DFT results

According to TPSS, Mg7CdSi4 [P-43m] (+0.75% shear strain between [110] and [001]) has a calculated energy gap of 0.0 eV.

At the PBEsol level, ZrTaW2C4 [C2/m] (at 4.5 GPa) shows a calculated energy gap of 0.0 eV.